{"formula": "clean W(110)", "case": "Mo(CO)6 adsorbed on a full inhibitor layer of butyltrihydroxysilane (bound by Si(nBu)(OH)3 → SiC4H11O3* + ½ H2; 5.4 per nm²), less one molecule per cell,, 1.48 nm² cell, gas at 10 Pa", "xc": "transition-state theory on r2SCAN+rVV10", "remark": "not checked against measurements; the reference layer relaxed to a lower form; with estimated vibrations", "base-10 logarithm of the equilibrium fractional coverage of the intact adsorbate at 250 °C, without reactions": -7.6}
{"formula": "NH₂/NH-terminated β-Si₃N₄(0001) with 6.0 NH₂ nm⁻² and 6.0 NH nm⁻²", "case": "O atom (bonded to C and Hf; accepting an H bond from N; one of 4 alike) of intact adsorbed Hf(OMe)4, coverage 0.67 per nm²", "xc": "r2SCAN on r2SCAN+rVV10 geometries", "initial-state Bader charge of O (no core hole) [e]": -1.24, "atoms-in-molecules (AIM) charge on O with the core vacancy present and its charge counted [e]": -0.71, "number of electrons gained by the adsorbate on core-hole formation from Bader analysis, which overestimates the charge transfer": 0.09, "difference between the highest and lowest initial-state O 1s shifts of like atoms [eV]": 0.33}
{"formula": "free-standing (101) slab of polar orthorhombic (Pca21) ZrO₂ with 8 cation layers", "case": "polar axis c, with 2 × (O replaced by 2 F) on each face per 37 Å² cell", "xc": "r2SCAN+rVV10", "remark": "not checked against measurements; it may have no barrier to the lower form; only metastable", "average M–O_3c bond length on the negative polar face [Å]": 2.10, "average Bader charge of O bonded to 3 cations at the negative polar face [e]": -1.30}
{"formula": "the gas-phase dissociation TiF(OH)3⁺ → Ti(OH)3 + F⁺", "xc": "ωB97M-V//ωB97X-D3(BJ)", "remark": "not checked against measurements", "ΔE_diss(0 K) [eV]": 12.23}
{"formula": "amorphous SiO2 with 4.1 OH per nm²", "case": "reaction [C5H13O2Si]* + Mo(PhEt)2 → [C5H13O2Si]Mo(PhEt)* + PhEt (Mo(PhEt)2 = bis(ethylbenzene)molybdenum) at a full inhibitor layer of trimethoxy(propyl)silane (bound by Si(nPr)(OMe)3 + H* → SiC5H13O2* + CH4O; 2.8 per nm²), less one molecule per cell,, 1.45 nm² cell, gas at 10 Pa", "xc": "transition-state theory on r2SCAN+rVV10", "remark": "not checked against measurements; from a constrained structure, not a true saddle; one patch of a glass that a learned potential made; the constraint may raise the top; the slab has a lower form; with estimated vibrations", "log10(net TOF / s⁻¹) at 150 °C, without competing reactions": -25.6, "log10(net TOF / s⁻¹) at 250 °C, without competing reactions": -21.1, "log10(net TOF / s⁻¹) at 350 °C, without competing reactions": -18.0}
{"formula": "free-standing (111) slab of polar orthorhombic (Pca21) HfO₂ with 5 cation layers", "case": "polar axis c, at +3% biaxial strain, with 1 × (OH⁻ added on the positive face and H⁺ added on the negative face) per 48 Å² cell", "xc": "one-shot HSE06 on r2SCAN+rVV10 orbitals and geometries", "remark": "not checked against measurements; sensitive to the arrangement of H; the k-mesh can miss a band edge", "electron affinity from the bulk CBM at the positive polar surface [eV]": 1.78, "E_vac − E_CBM(bulk) at the negative polar face [eV]": 0.90}
{"formula": "P42/nmc tetragonal Hf₀.₅Zr₀.₅O₂, La on 6.25% of cation sites, compensating O vacancies on 1.56% of O sites", "case": "clamped to the polar phase's (001) plane at -3% biaxial strain, in its own lowest orientation, one quasi-random Hf15Zr15La2O63 cell", "xc": "r2SCAN+rVV10", "remark": "this method missed its lab check; the tetragonal cell is distorted, and is tetragonal only on average", "ΔE relative to the polar Pca2_1 film [meV per formula unit]": -6.3}
{"formula": "isolated neutral Co–Tl diatomic system", "case": "lowest electronic state found, relative to the separate atoms", "xc": "scalar-relativistic r2SCAN", "remark": "not checked against measurements; r2SCAN's free Co atom has a configuration that isn't the lowest in CCSD(T); lacks spin-orbit coupling, which matters here", "interatomic potential at 1 Å [eV]": 182.8, "interatomic potential at 1.1 Å [eV]": 118.2, "interatomic potential at 1.2 Å [eV]": 76.78, "interatomic potential at 1.3 Å [eV]": 49.46, "interatomic potential at 1.4 Å [eV]": 31.71, "interatomic potential at 1.5 Å [eV]": 20.33}
{"formula": "SiO₂ film on (112̄0)-oriented 4H-SiC", "case": "C atom (bonded to 4 Si at 1.83 to 2.10 Å; 1.3 Å from the defect's centre; 0.7 Å into the 4H-SiC from the interface) at an O vacancy (charge 0; 0.6 Å into the amorphous SiO2 from the interface) in a stack", "xc": "HSE06 ΔSCF", "remark": "atoms' shifts narrowly missed their lab check; one small model of the interface", "C 1s binding energy shift with respect to the same atom without the defect [eV]": -1.39}
{"formula": "Pca2₁ HfO₂ with an uncompensated oxygen-vacancy concentration of 3.12% of the O sublattice", "case": "stress-free, Hf32O62 cell, lowest unconstrained path found for polarization reversal in 32 formula units", "xc": "DFT (PBEsol)", "remark": "not checked against measurements; may be too low; a path that begins at a vacancy wasn't tried", "ferroelectric switching barrier [meV per formula unit]": 58.4}
{"formula": "polar orthorhombic (Pca21) HfO₂ with Si on 6.25% of the cation sites", "case": "(001) film at -2% biaxial strain, one quasi-random Hf30Si2O64 cell, uniform polarization reversal with oxygen crossing the cation planes, through Pbcm", "xc": "r2SCAN+rVV10", "remark": "not checked against measurements", "ferroelectric switching barrier [meV per formula unit]": 155.2, "energy difference between the reversed and initial states at fixed dopant positions [meV per formula unit]": 0.4, "spontaneous polarization Ps (half the switched charge along c) [μC/cm2]": 76.8}
{"formula": "AlH₂F* dissociation to AlH₂* + F* at the (0001) surface of ruthenium", "xc": "harmonic transition-state theory on optB88-vdW//rev-vdW-DF2", "remark": "the same calculation in rev-vdW-DF2 missed its lab check on barriers", "lg(k_fwd/s⁻¹) at 200 °C": -7.0, "lg(k_fwd/s⁻¹) at 300 °C": -3.5, "lg(k_fwd/s⁻¹) at 400 °C": -1.0, "log₁₀(k_−1/s⁻¹), reverse step, per site with θ = 1 for each reacting adsorbate, T = 300 °C": 11.9, "log10 of the reactive sticking probability at 300 °C": 0.0}